1. an O vacancy near the interface of amorphous ZrO2 on amorphous Al2O3, 4.1 Å into the amorphous ZrO2 from interface 2, at a site bonded to 3 Zr: r2SCAN (remark: one site in one model; a metastable level in HSE06; the glass itself may hold the carrier; not converged with the cell's size; the same calculation in HSE06 missed its lab check) trap energy E<sub>T</sub> − E<sub>V</sub> for the +1/0 transition, with respect to the a-ZrO<sub>2</sub> valence band 3.54 eV